DFT results

gaseous YCl2(NEt2)⁻, doublet, rearranged, anion of: dichloro(diethylamido)yttrium by ωB97X-D3(BJ) => Hirshfeld charge on the Y atom 0.18 e, least positive Hirshfeld charge on one Cl atom -0.40 e, most positive Hirshfeld charge on one Cl atom -0.39 e, Hirshfeld spin population on the Y atom 0.90, Hirshfeld spin population on each Cl atom 0.02
3C-SiC (F-43m), B on Si's site next to O on C's site, 3C polytype, charge +1, C3v symmetry by HSE06 at r2SCAN's lattice => mean distance from B to 3 C neighbours (for the defect's B) 1.635 Å, mean distance from O to 3 Si neighbours (for the defect's O) 1.849 Å